Simulation summary

Crystal & Space group & System & Theory & Remark & Result \\
\hline
vacancy-compensated Zn-doped Pca2₁ Hf$_{0.5}$Zr$_{0.5}$O$_{2}$, Zn on 9.38% of cation sites and vacancies on 4.69% of O sites & - & stress-free, Zr$_{15}$Hf$_{14}$Zn$_{3}$O$_{61}$ SQS supercell, one configuration & r2SCAN+rVV10 & - & density 7.856 g/cm³; effective polar phonon frequency 284 cm-1 \\
amorphous In-Ga-Zn-O (In:Ga:Zn = 1:3:6) & - & Ga atom (neighbours O at 1.79, 1.86, 1.88 and 1.88 Å; nearest metal Zn at 2.83 Å; 2.54 Å from the defect) at interstitial H (charge 0; as H on metal; nearest metals Ga at 1.8 Å, Ga at 2.5 Å, Zn at 2.7 Å, Zn at 3.1 Å and Zn at 3.3 Å) & r2SCAN & a learned potential made the glass; this method's Ga and In couplings were 30 to 70% too small in two measured radicals; the isotropic part lacks core polarization; this form is never the stable one in HSE06 & isotropic ⁶⁹Ga hyperfine coupling -39.1 MHz; principal ⁶⁹Ga hyperfine value (smallest in size) -37.9 MHz; principal ⁶⁹Ga hyperfine value (middle in size) -39.2 MHz; principal ⁶⁹Ga hyperfine value (largest in size) -40.2 MHz \\
baddeleyite-type HfO$_{2}$ & - & O vacancy paired with F substituting for O, 4-fold Hf-coordinated O site (mean distance 2.20 Å) and 3-fold Hf-coordinated O site (mean distance 2.08 Å), total magnetic moment 1 μB for q = 0 and 0 μB for q = -1 & DD-r2SCAN & such values missed their lab check & relaxation energy (charge 0, from the geometry of charge -1) 0.75 eV; Huang Rhys factor (charge 0, from the geometry of charge -1) 20; effective phonon energy (charge 0, along the 0/-1 configuration coordinate) 28 meV; relaxation energy (charge -1, from the geometry of charge 0) 0.66 eV; Huang Rhys factor (charge -1, from the geometry of charge 0) 17; effective phonon energy (charge -1, along the 0/-1 configuration coordinate) 28 meV \\
OH/H-terminated Si(100)-(2×1) (one of each per dimer, all OH on the same side of the dimer row) & - & C atom (in C2H4O; bonded to H, O and C, and to Si of the surface) of reacted MeCHO (inserted into a surface Si-Si bond), areal coverage of 0.85 per square nanometer & HSE06 ΔSCF on r2SCAN+rVV10 geometries & other products may be lower & core-level C 1s binding energy (from the vacuum level of the adsorbate-free surface, calibrated to one measured line) 290.28 eV \\
polar orthorhombic (Pca21) Hf0.5Zr0.5O2 with Ti on 25% of the cation sites & - & stress-free, one quasi-random Hf12Zr12Ti8O64 cell, single domain, axis 1 the long one and 3 along the polarization as counted from fluorite & r2SCAN+rVV10 & not checked against measurements & elastic constant C44 81 GPa; elastic constant C55 58 GPa; elastic constant C66 111 GPa \\
adsorbed XeF$_{2}$ on CH$_{3}$-terminated amorphous SiO$_{2}$, with 4.1 CH$_{3}$ per nm² bonded to surface Si & - & associative (non-dissociative) adsorption at 0.69 nm⁻² & r2SCAN+rVV10 & one small patch, and a learned potential made the glass; at best metastable, as a reacted form is lower in r2SCAN+rVV10 & net Bader charge on the adsorbate -0.02 e; vacuum level shift on adsorption 0.08 eV \\
rutile GeO$_{2}$ & P4$_{2}$/mnm, no. 136 & N substituting for O, q = -1, without phonon-carrier scattering, orientational average & r2SCAN + T-matrix and Boltzmann transport & this method missed its lab check on dopants that give free carriers; the defect's scattering is probably a little low & threshold defect concentration (lowering the lattice thermal conductivity at 300 K by 10%) 2.8e+20 cm⁻³ \\
BaCuP & P6$_{3}$/mmc, no. 194 & r2SCAN-relaxed structure & LAK + Boltzmann transport with a constant mean free path & not checked against measurements & transverse orbital magnetoresistance Δρ/ρ (averaged over three axes, with field times mean free path at 100 T nm) 1.7 %; transverse orbital magnetoresistance Δρ/ρ (averaged over three axes, with field times mean free path at 1000 T nm) 130 %; longitudinal orbital magnetoresistance Δρ/ρ (averaged over three axes, with field times mean free path at 100 T nm) 0.048 %; longitudinal orbital magnetoresistance Δρ/ρ (averaged over three axes, with field times mean free path at 1000 T nm) 1.2 % \\